Computed values

compound  symmetry  system  theory  result
AgCu3Au3In  P-6m2  pressurized to 3 GPa  r2SCAN  density of states within about 0.2 eV of the Fermi level 0.212 states/eV per atom
MnRh5Cu2  I4/mmm  (100) in-plane biaxial strain of +0.8%  r2SCAN  net moment 0.32 μB/atom
Y2SeO6  I-42m  -  LDA  calculated band gap 3.62 eV
Sr3MgO4  Pm-3m  -  TASK  calculated smallest direct gap 4.440 eV
Rb2PdPtO4  C2  C2 atomic arrangement  r2SCAN  density 5.174 g/cm³; mean distance to the nearest neighbour 2.178 Å; lattice constant a 12.91 Å; lattice constant b 12.04 Å; lattice constant c 7.661 Å; β of the conventional cell 119.8 °
KPH  P1  +1.5% strain applied along the [100] axis  PBEsol  longest distance from K to its first shell of neighbours 2.731 Å; mean transverse strain 0.002 %
Ca2LaPt2PdGe3  Amm2  -  PET-OMat-S (machine-learned potential)  shear modulus (Hill average) 34.06 GPa; Young's modulus (Hill average) 90.12 GPa; Poisson's ratio (Hill average) 0.323; longitudinal speed of sound in a polycrystal 3.956 km/s; transverse speed of sound in a polycrystal 2.023 km/s; elastic Debye temperature 245.8 K
BeSc2SiN4  I-42m  lattice parameters set to BeAl2SiN4 values  LDA  hole mass (harmonic mean over directions) 1.312 m_e
Pd2CoNiSb8  P-1  (001) in-plane biaxial strain of -0.75%  PBEsol+DMFT  largest lasting moment of a d shell in the paramagnet 0.083 μB; largest instantaneous moment of a d shell 1.339 μB; mass enhancement of the quasiparticles 1.072
Ta4Au  I4/m  -  MGGAC  density of states within about 0.2 eV of the Fermi level 0.826 states/eV per atom
Mo3GaC2  P63/mmc  on the lattice of Cr3GaC2  PBEsol  elastic constant C33 708.7 GPa; elastic constant C44 307.6 GPa; Poisson's ratio (Hill average) 0.342; longitudinal speed of sound in a polycrystal 8.680 km/s; transverse speed of sound in a polycrystal 4.250 km/s; elastic Debye temperature 659.0 K
Co6Al5Ga3  Pm  Pm order with 58% unlike pairs  HSE06  calculated band gap 0.00 eV